First-principles data

[r2SCAN] TiWRe (space group No. 99): magnetization M = 0.00 Bohr magnetons per atom
[r2SCAN] ScNi2Al (space group Fm-3m): ρph(300 K) along the best-conducting direction (r2SCAN, SOC-corrected where applicable) = 13.32 micro-ohm cm
[r2SCAN] HfCuSi (space group Pnma): mass per unit volume = 9.98 g/cm³, energy relative to competing phases = -37 meV atom⁻¹, cohesive energy Ec = 5.61 eV/atom, density of states at the Fermi level = 0.39 per eV per atom
[Boltzmann equation in r2SCAN] Li3LuCl6 (space group No. 5): mean relative phonon linewidth at 300 K (r2SCAN) = 42.0 %
[PBEsol] Gd2NiAs2 (space group No. 194): formation enthalpy = -1.28 eV/atom
[r2SCAN] Sc6Mg2N (space group No. 225): a* minus b* in the CIE L*a*b* colour space = -6.8
[HSE06 with independent particles] MgCr2Se4 (space group No. 227): electronic contribution to the relative permittivity from HSE06 bands at the independent-particle level = 7.52, α at 193 nm based on the HSE06 electronic structure = 93.30 per μm
[r2SCAN] Ti3Sn (space group No. 223), (100) slab: surface energy per unit area = 1.69 J/m^2